DFT results

* Sb₂SiTi₅ (space group I4/mcm): r2SCAN v_F (rms) 2.24 10⁵ m/s